Calculated properties

At the HSE06 level, interstitial Ni in 4H-SiC (P63mc) (net spin 1 μB at charge +1 and 0 μB at charge 0) shows a mass-weighted lattice relaxation ΔQ between the +1 and 0 charge states of 1.24 amu^½ Å and a largest shift in atomic position between the relaxed +1 and 0 charge states of 0.13 Å.
According to r²SCAN, P_N in β-trisilicon tetranitride (P6_3/m, hexagonal) (N site with 3 Si ligands, mean bond length 1.74 Å, net spin moment 1 μB when the charge is -1 and 0 μB when it is -2, metastable geometry at charge -2) (remark: one charge is never the lowest (negative U)) has a mass-weighted lattice relaxation ΔQ between the -1 and -2 charge states of 2.64 amu^½ Å and a largest shift in atomic position between the relaxed -1 and -2 charge states of 0.27 Å.
According to HISS, N_i in monoclinic hafnium(IV) oxide (overall spin moment 0 μB when the defect charge is +1, 1 μB when it is 0, metastable arrangement when it is 0) (remark: depends on the cell's size) has a mass-weighted lattice relaxation ΔQ between the +1 and 0 charge states of 2.31 amu^½ Å and a largest shift in atomic position between the relaxed +1 and 0 charge states of 0.19 Å.
At the r²SCAN level, V_O in alpha-quartz silicon(IV) oxide (P3_221, trigonal) (overall spin moment 1 μB when the defect charge is +1, 0 μB when it is 0, metastable arrangement when it is +1) (remark: one charge is never the lowest (negative U)) shows a mass-weighted lattice relaxation ΔQ between the +1 and 0 charge states of 2.89 amu^½ Å and a largest shift in atomic position between the relaxed +1 and 0 charge states of 0.32 Å.
At the HSE06 level, Sb on Si's site next to interstitial N in diamond cubic Si (Fd-3m) (net spin 1 μB at charge +1 and 0 μB at charge 0) shows a mass-weighted lattice relaxation ΔQ between the +1 and 0 charge states of 4.99 amu^½ Å and a largest shift in atomic position between the relaxed +1 and 0 charge states of 0.32 Å.
According to HSE06, a vacancy of In next to a vacancy of O in InGaZnO4 (P2/m) (with its cations ordered, on the In site with 6 O neighbours at a mean 2.19 Å and the O site with 3 In + 1 Zn neighbours at a mean 2.12 Å, net spin 1 μB at charge +2 and 2 μB at charge +1, in a metastable form at charge +1) (remark: one charge is never the lowest (negative U)) has a mass-weighted lattice relaxation ΔQ between the +2 and +1 charge states of 4.70 amu^½ Å and a largest shift in atomic position between the relaxed +2 and +1 charge states of 0.32 Å.
According to r²SCAN, Sr_Ga in GaN (gallium mononitride) (total magnetic moment 2 μB for q = +1 and 1 μB for q = 0) (remark: one charge would lose its carrier to a band) has a mass-weighted lattice relaxation ΔQ between the +1 and 0 charge states of 2.19 amu^½ Å and a largest shift in atomic position between the relaxed +1 and 0 charge states of 0.16 Å.